DFT-r2SCAN predicts that a neutral Pt-on-Zr antisite in ZrPt5As (P4/mmm) (28-atom cell, from the pure elements) has a defect formation enthalpy ΔHf of 4.25 eV.

r²SCAN+rVV10 gives a neutral tin-on-germanium antisite defect (Sn_Ge) (site 5 of 6) in tin germanide (SnGe3) (No. 156) (tin-rich, 32 atoms/cell) (remark: doubtful: it includes the strain energy of another functional's geometry) a defect formation enthalpy ΔHf of 0.16 eV.

PET-MAD-S 1.6 (machine-learned potential) predicts that a neutral silicon-on-vanadium antisite defect (Si_V) (site 1 of 5) in vanadium nickel silicide (V12NiSi3) (No. 47) (32 atoms per supercell, pure elements as reference) has a defect formation enthalpy ΔHf of -0.54 eV.

DFT-r2SCAN gives a neutral Co-on-Fe antisite (site 4 of 5) in Fe5Co3Pt8 (Pm) (32-atom cell, from the pure elements) a defect formation enthalpy ΔHf of 0.37 eV.

DFT-HSE06 gives a neutral vacant cobalt site (Va_Co) (site 2 of 2) in cobalt indium oxide (Co3In2O8) (No. 12) (26 atoms per supercell, pure elements as reference) (remark: doubtful: it includes the strain energy of another functional's geometry) a defect formation enthalpy ΔHf of 7.10 eV.

DFT-HSE06 predicts that a neutral vacant germanium site (Va_Ge) (site 2 of 4) in Ge4Bi3InTe10 (No. 6) (36 atoms per supercell, pure elements as reference) (remark: doubtful: it includes the strain energy of another functional's geometry) has a defect formation enthalpy ΔHf of 0.89 eV.

WC gives a neutral arsenic-on-gallium antisite defect (As_Ga) (site 2 of 3) in Ga3P2As (No. 9) (36 atoms per supercell, pure elements as reference) (remark: doubtful: it includes the strain energy of another functional's geometry) a defect formation enthalpy ΔHf of 2.36 eV.

DFT-r2SCAN predicts that a neutral arsenic-on-tellurium antisite defect (As_Te) in YAsTe (No. 129) (48 atoms per supercell, pure elements as reference) (remark: doubtful: the cells may differ in a second way, such as a distortion that only some of them made, so their differences needn't come from the stated change) has a defect formation enthalpy ΔHf of 0.81 eV.

DFT-HSE06 predicts that a neutral vacant hafnium site (Va_Hf) (11-fold site) in hafnium nickel selenide (Hf6NiSe2) (No. 157) (27 atoms per supercell, pure elements as reference) (remark: doubtful: it includes the strain energy of another functional's geometry) has a defect formation enthalpy ΔHf of 1.57 eV.

DFT-r2SCAN gives a neutral vacant selenium site (Va_Se) in CuAsSe (No. 62) (24 atoms per supercell, pure elements as reference) a defect formation enthalpy ΔHf of 2.05 eV.

DFT-HSE06 predicts that a neutral vacant palladium site (Va_Pd) in Zr-Nb-Pd compound Zr2Nb2Pd (No. 139) (25 atoms per supercell, pure elements as reference) (remark: doubtful: it includes the strain energy of another functional's geometry) has a defect formation enthalpy ΔHf of 2.74 eV.

DFT-HSE06 gives the neutral nitrogen self-interstitial (N_i) in Ti4MoC4N (No. 166) (40 atoms per supercell, pure elements as reference) (remark: doubtful: it includes the strain energy of another functional's geometry) a defect formation enthalpy ΔHf of 3.88 eV.